Q: What does DFT-PBEsol give for a Ge atom occupying a Sb lattice site in Sr2ZnSb2 [Ibam] (1 in 12) (remark: doubtful: it relaxed to a cell whose proportions differ from the given one's by over 8%)?
A: The substitutional energy is 1.26 eV.

Q: What does SevenNet-l3i5 (machine-learned potential) give for S substituting for Br in Cs2PdI2Br4 [I4/mmm] (1 in 16)?
A: The substitutional energy is 1.82 eV.

Task: estimate the r2SCAN+D3(BJ) result for Mg2V2O7(110) surface [C2/m] (5.0 Å film).
Answer: calculated lowest direct bandgap 3.185 eV

Task: estimate the DFT (LDA) result for Mo2S2SeTe [Cm].
Answer: calculated lowest direct bandgap 1.232 eV

Task: estimate the optB86b-vdW result for W8Cr(110) surface [I4/mmm] (13.2 Å film).
Answer: electronic DOS in a window of about ±0.2 eV centered on the Fermi energy 0.687 states/eV per atom

Q: What does r2SCAN+D3(BJ) give for SrCuGe(110) surface [I4_1md] (6.1 Å film)?
A: The electronic DOS in a window of about ±0.2 eV centered on the Fermi energy is 0.705 states/eV per atom.

Task: estimate the DFT (LDA) result for a Bi atom occupying a Sn lattice site in Pb5Sn2Se7 [P-1] (1 in 4) (remark: doubtful: it includes the strain energy of another functional's geometry).
Answer: substitutional energy 0.56 eV

Q: What does GAM give for Ti6PtGe2(10-10) surface [P-62m] (6.2 Å film) (remark: doubtful: it includes the strain energy of another functional's geometry)?
A: The surface formation energy is 2.45 J m-2.

Task: estimate the r2SCAN+SOC result for a neutral In-on-Ti antisite in Ti2Ir2In [P4/mbm] (30-atom cell, from the pure elements) (remark: doubtful: it includes the strain energy of another functional's geometry).
Answer: defect formation enthalpy ΔHf 1.84 eV

Task: estimate the BEEF-vdW result for HfZr3O [R-3m].
Answer: electronic DOS in a window of about ±0.4 eV centered on the Fermi energy 0.849 states/eV per atom

Q: What does HISS give for a Sb atom occupying a Ti lattice site in FeB-type TiSi (1 in 16)?
A: The electronic DOS in a window of about ±0.4 eV centered on the Fermi energy is 0.306 states/eV per atom.

Task: estimate the DFT (r2SCAN) result for the (10-10) surface of Sc3RhAl3Si2 [P-62m] (5.7 Å film).
Answer: surface formation energy 1.60 J m-2

Task: estimate the HSEsol result for FeB-type ZrGe(001) surface (8.1 Å film) (remark: doubtful: it includes the strain energy of another functional's geometry).
Answer: surface formation energy 1.62 J m-2

Task: estimate the PBEsol+DMFT result for the (010) surface of Fe2Co2Al7 [C2/m] (11.1 Å film).
Answer: calculated E_gap 0.00 eV

Task: estimate the CAM-B3LYP result for a Be atom occupying a Mg lattice site in MgCd3S4 [P-4m2] (1 in 4).
Answer: calculated widest DOS gap near the Fermi level EF 5.268 eV and calculated occupied-unoccupied gap 5.268 eV

Task: estimate the DFT-PBEsol result for the (10-10) surface of ThPtAl [P-62m] (18.7 Å film).
Answer: work function Φ 3.08 eV

Q: What does DFT (r2SCAN) give for an In atom occupying a Tl lattice site in Li5Tl2 [R-3m] (1 in 8)?
A: The substitutional energy is -0.19 eV.

Q: What does HSE12 give for the (11-20) surface of Mo2GaC [R3m] (6.0 Å film)?
A: The work function Φ is 3.82 eV.

Task: estimate the HSE03 result for the (110) surface of Rh8Ni [I4/mmm] (11.3 Å film).
Answer: calculated E_gap 0.00 eV

Q: What does TASK give for the (101) surface of Sr2Pd [I4/mcm] (10.1 Å film)?
A: The work function Φ is 2.03 eV.

Q: What does r2SCAN+rVV10 give for Nb2WAlC2 [P63mc]?
A: The electronic DOS in a window of about ±0.4 eV centered on the Fermi energy is 0.380 states/eV per atom.

Q: What does BEEF-vdW give for a Bi atom occupying a Ta lattice site in CuAl2-type Ta2Ni (1 in 16)?
A: The electronic DOS in a window of about ±0.4 eV centered on the Fermi energy is 0.904 states/eV per atom.

Q: What does hybrid DFT (HSE06) give for a neutral Se-on-S antisite defect in Hg4SSe3 [Pmm2] (32-atom cell)?
A: The calculated occupied-unoccupied gap is 0.043 eV.

Q: What does DFT-PBEsol give for Zr2Ni2Au(101) surface [P4/mbm] (10.4 Å film)?
A: The work function Φ is 3.60 eV.

Q: What does DFT-PBEsol give for Ga2AlP3 [C222]?
A: The formation energy is -0.46 eV/atom.

Task: estimate the TM result for NbCo5 [F-43m].
Answer: electronic DOS in a window of about ±0.4 eV centered on the Fermi energy 1.327 states/eV per atom, spin polarisation near the Fermi level -61.40 % and largest local magnetic moment (spin contribution) 1.613 μB

Q: What does DFT (r2SCAN) give for CaZrO3 [R-3]?
A: The formation energy is -3.58 eV/atom.
Experiment gives CaZrO3 (Pnma) a formation enthalpy of -1765.2 kJ/mol (298 K).

Q: What does r2SCAN+SOC give for a neutral Sn-on-Pd antisite defect in PdAgCu4Sn2 [Pm] (32-atom cell)?
A: The electronic DOS in a window of about ±0.4 eV centered on the Fermi energy is 0.268 states/eV per atom.

Task: estimate the PBEsol+D3(BJ) result for a neutral In vacancy (site 3 of 3) in In3Ga2AlP6 [Pm] (24-atom cell) (remark: doubtful: the moment doesn't fit the electron count, so bands are partly filled on this k-mesh).
Answer: calculated widest DOS gap near the Fermi level EF 0.829 eV and calculated occupied-unoccupied gap 0.000 eV

Task: estimate the optB86b-vdW result for a sheet of SnPtO4 [C2/m] (2 layers).
Answer: valence band maximum below the vacuum level 7.43 eV

Task: estimate the revTPSS result for a sheet of Pd2Se3 [Cmcm] (3 layers).
Answer: valence band maximum below the vacuum level 4.73 eV

Q: What does rVV10 give for SnZnSe2 [P6_3mc]?
A: The electron effective mass is 0.19 m₀.